First-principles data

Compound  Space group  System  Theory  Remark  Result
terbium cobalt carbide (TbCoC)  #131  -  r2SCAN meta-GGA  4f moments left out  net magnetization 0.00 Bohr magnetons per atom
yttrium bismuth oxide (Y2Bi2O)  #12  -  r2SCAN+rVV10  -  average volume per atom 25.6 Å3/atom
Li2EuGeS4  #121  -  r2SCAN meta-GGA  the magnetic order is undecided  net magnetization 0.00 Bohr magnetons per atom
potassium monouranate (K2UO4)  #139  -  r2SCAN's bands fitted to HSE06's (with spin-orbit coupling)  -  HSE06 band gap of the underlying bands, including spin–orbit coupling 3.20 eV
Mg2GaPN4  #7  -  r2SCAN meta-GGA  -  average volume per atom 11.0 Å3/atom
intermetallic CoPd3Bi8  #10  -  phonons alone in r2SCAN, at 300 K  -  r2SCAN electron mean free path at 300 K 7.9 nm
Sn2SiSe6  #15  -  strained cells' stresses (r2SCAN+rVV10)  -  longitudinal modulus used as AMSET input 31 GPa
zinc-blende cadmium(II) selenide  -  temperature: 600, phases: crystal  r2SCAN+rVV10  -  V_cryst (AIMD, 600 K) 28.62 Å3/atom
intermetallic Sc3MgAu4  #166  -  r2SCAN+rVV10  -  computed E_gap 0.00 eV
diarsenic pentasulfide (As2S5)  #43  -  r2SCAN meta-GGA  -  average volume per atom 30.3 Å3/atom
(10-10) hafnium indium carbide MAX phase surface  #194  -  r2SCAN meta-GGA  -  surface formation energy 1.92 J/m^2
sodium zinc sulfide (Na4Zn3S5)  #5  -  r2SCAN meta-GGA  -  mass per unit volume 2.99 g cm⁻³; signed distance to the hull of all other phases (positive above) 69 meV/atom; cohesive energy E_c 3.04 eV per atom